Simulation summary

At the strained cells' levels (r²SCAN, without spin-orbit coupling) level, chalcopyrite LiGaTe2 (I-42d) shows an electron deformation potential of 1.1 eV. According to strained cells' levels (r²SCAN, without spin-orbit coupling), CuLi2Sb (F-43m) has an electron deformation potential of 4.0 eV. According to strained cells' levels (r²SCAN, without spin-orbit coupling), Cd2MgSe4Zn (I-4) has an electron deformation potential of 4.2 eV. According to strained cells' levels (r²SCAN, without spin-orbit coupling), chalcopyrite NaPN2 (I-42d) has an electron deformation potential of 1.0 eV. At the strained cells' levels (r²SCAN, without spin-orbit coupling) level, Bi2CaSe4 (R-3m) shows an electron deformation potential of 3.6 eV. At the strained cells' levels (r²SCAN, without spin-orbit coupling) level, MgHgTe2 (I-42d) (temperature: 600, bands: hse06, carriers: electrons, doping: 19) shows an electron deformation potential of 4.5 eV. According to strained cells' levels (r²SCAN, without spin-orbit coupling), As2Be (I4_122) has an electron deformation potential of 2.7 eV. At the strained cells' levels (r²SCAN, without spin-orbit coupling) level, Cd4Se3Te (Pmm2) shows an electron deformation potential of 4.2 eV. At the strained cells' levels (r²SCAN, without spin-orbit coupling) level, Al4AsSb3 (P-43m) shows an electron deformation potential of 1.0 eV. At the strained cells' levels (r²SCAN, without spin-orbit coupling) level, Al8As7Sb (F-43m) shows an electron deformation potential of 2.0 eV. According to strained cells' levels (r²SCAN, without spin-orbit coupling), AgInS5Zn3 (P1) has an electron deformation potential of 5.3 eV. At the strained cells' levels (r²SCAN, without spin-orbit coupling) level, Ba2N2Zn (I4/mmm) shows an electron deformation potential of 3.8 eV.